{"formula": "GdCu2Ge2", "sg": "I4/mmm", "xc": "GGA-PBEsol", "volume per atom [Å³/atom]": 16.5}